First-principles data

At the MACE-MPA-0 (machine-learned potential) level, Ag4Bi3Sb [P-6m2] shows a volume per atom of 25.9 Å^3/atom.
According to PET-OMat-S (machine-learned potential), ordered Ta0.25Nb0.75P [C2] (+1.5% biaxial strain in the (001) plane) has a volume per atom of 16.5 Å^3/atom.
At the PET-OMat-S (machine-learned potential) level, TaSiCSn [Pmm2] (at 2.5 GPa) shows a volume per atom of 16.8 Å^3/atom.
At the PBEsol level, Nb4NaO5F [P4/mmm] (-2% biaxial strain in the (001) plane) shows a volume per atom of 12.4 Å^3/atom.